{"formula": "SiH2I2 adsorbed on 4H-SiC(0001), with one H on each top Si atom", "case": "coverage 1.02 per nm², intact", "xc": "r²SCAN+rVV10", "shortest non-bonded adsorbate I to surface H distance [Å]": 3.39, "largest Δr(Si–H) upon adsorption [Å]": 0.002, "largest Δr(I–Si) upon adsorption [Å]": 0.002}